We ran r²SCAN on Si_Ge in Sc₅Ge₂Te₂ in Cmce, No. 64 (1/8 substitution) and found that its density of electronic states g(E) within roughly 0.4 eV on either side of the Fermi level is 0.787 states/eV per atom. When Hᵢ⁰ in Hf₃ZrS₇Te in Pm, No. 6 (24-atom supercell) is calculated with r²SCAN, the density of electronic states g(E) within roughly 0.4 eV on either side of the Fermi level is 0.226 states/eV per atom.